Q: What does r2SCAN+rVV10 give for Nb15.4Ti15.4O69.2 glass (remark: a learned potential made the glass)?
A: The mass density ρm is 4.281 g/cm^3, the Young's modulus E is 96.2 GPa, the average cation CN is 5.60, the average bond length is 1.950 Å and the formation energy E_f is -3.05 eV/atom.

Task: estimate the r2SCAN result for B15.6Al10.4Si8.2P3O62.8 glass (remark: a learned potential made the glass).
Answer: static relative permittivity 4.27

Task: estimate the r2SCAN result for amorphous Fe76B24 (remark: a learned potential made the glass).
Answer: mass density ρm 7.269 g/cm^3, average coordination number 12.1, average bond length 2.452 Å and formation energy E_f 0.00625 eV/atom

Q: What does r2SCAN with HSE06's shift give for Hf–Si–Zr–O–N glass (21.8 at.% Hf, 9.2 at.% Si, 3.1 at.% Zr, 62 at.% O and 4 at.% N) (remark: a learned potential made the glass)?
A: The computed Tauc band gap is 5.09 eV and the n at 633 nm is 1.970.

Task: estimate the r2SCAN result for amorphous Si59Zn32Ge9 oxide (remark: a learned potential made the glass).
Answer: static relative permittivity 6.39

Task: estimate the r2SCAN+rVV10 result for Al–Hf–Si–O–N glass (13.6 at.% Al, 13.2 at.% Hf, 9.9 at.% Si, 57 at.% O and 6.3 at.% N) (remark: a learned potential made the glass).
Answer: mass density ρm 5.589 g/cm^3, Young's modulus E 140 GPa, average cation CN 5.05, average bond length 1.917 Å and formation energy E_f -3.10 eV/atom

Q: What does r2SCAN give for SnGeSbSe glass (atomic ratio Sn:Ge:Sb:Se = 15:13:22:50) (remark: a learned potential made the glass)?
A: The static relative permittivity is 31.6.

Task: estimate the r2SCAN+rVV10 result for GeSbS glass (atomic ratio Ge:Sb:S = 25:20:55) (remark: a learned potential made the glass).
Answer: mass density ρm 3.750 g/cm^3, Young's modulus E 24.1 GPa, average coordination number 2.71, average bond length 2.392 Å and formation energy E_f -0.200 eV/atom

Task: estimate the r2SCAN result for amorphous Sb33Ag11S39Te17 (remark: a learned potential made the glass).
Answer: static relative permittivity 25.8

Q: What does r2SCAN+rVV10 give for In26.4Si11.3O62.3 glass (remark: a learned potential made the glass)?
A: The mass density ρm is 5.508 g/cm^3, the Young's modulus E is 92.8 GPa, the average cation CN is 5.11, the average bond length is 2.031 Å and the formation energy E_f is -2.17 eV/atom.

Q: What does r2SCAN give for Si–B–O–N glass (26.7 at.% Si, 14.4 at.% B, 26.5 at.% O and 32.4 at.% N) (remark: a learned potential made the glass)?
A: The static relative permittivity is 5.71.

Q: What does r2SCAN+rVV10 give for Ti11.4Hf10Lu10Y4.3O64.3 glass (remark: a learned potential made the glass)?
A: The mass density ρm is 7.264 g/cm^3, the Young's modulus E is 128 GPa, the average cation CN is 6.13, the average bond length is 2.124 Å and the formation energy E_f is -3.65 eV/atom.

Q: What does r2SCAN+rVV10 give for Si22.2Ca9.3Ba7.4O61.1 glass (remark: a learned potential made the glass)?
A: The mass density ρm is 3.349 g/cm^3, the Young's modulus E is 63.6 GPa, the average cation CN is 5.23, the average bond length is 2.172 Å and the formation energy E_f is -3.18 eV/atom.

Task: estimate the r2SCAN+rVV10 result for Zn19.6In11.1Hf6.4Ga5.5O57.4 glass (remark: a learned potential made the glass).
Answer: mass density ρm 6.754 g/cm^3, Young's modulus E 114 GPa, average cation CN 4.96, average bond length 2.052 Å and formation energy E_f -2.09 eV/atom

Q: What does r2SCAN+rVV10 give for Al26Ti6Hf5.6O62.3 glass (remark: a learned potential made the glass)?
A: The mass density ρm is 4.524 g/cm^3, the Young's modulus E is 159 GPa, the average cation CN is 5.10, the average bond length is 1.898 Å and the formation energy E_f is -3.32 eV/atom.

Q: What does r2SCAN give for La31.1Ba7.4Hf2.5O59 glass (remark: a learned potential made the glass)?
A: The static relative permittivity is 25.1.

Q: What does r2SCAN give for Al13.9Hf11.8Zr10O64.3 glass (remark: a learned potential made the glass)?
A: The static relative permittivity is 16.1.

Q: What does r2SCAN give for Al21.5Ca10.2P7.4O60.9 glass (remark: a learned potential made the glass)?
A: The static relative permittivity is 8.28.

Q: What does r2SCAN with HSE06's shift give for SbSeS glass (atomic ratio Sb:Se:S = 51:13:36) (remark: a learned potential made the glass; this method failed a lab check: Tauc gap, between like materials)?
A: The computed Tauc band gap is 1.03 eV.

Q: What does r2SCAN+rVV10 give for amorphous In57Sn43 oxide (remark: a learned potential made the glass)?
A: The mass density ρm is 6.740 g/cm^3, the Young's modulus E is 115 GPa, the average cation CN is 5.81, the average bond length is 2.121 Å and the formation energy E_f is -1.77 eV/atom.

Q: What does r2SCAN with HSE06's shift give for SiN1.222 glass (2.895 g/cc) (remark: a learned potential made the glass; this method failed a lab check: refractive index)?
A: The n at 633 nm is 2.195.

Task: estimate the r2SCAN with HSE06's shift result for GeSiTeSe glass (atomic ratio Ge:Si:Te:Se = 7:9:62:22) (remark: a learned potential made the glass).
Answer: n at 1550 nm 3.760

Q: What does r2SCAN+rVV10 give for amorphous Si95B5 oxynitride with 54% N (remark: a learned potential made the glass)?
A: The mass density ρm is 2.791 g/cm^3, the Young's modulus E is 175 GPa, the average cation CN is 3.96, the average bond length is 1.687 Å and the formation energy E_f is -1.82 eV/atom.

Task: estimate the r2SCAN result for In19.4Si8.8Sn8.4O63.4 glass (remark: a learned potential made the glass).
Answer: static relative permittivity 13.0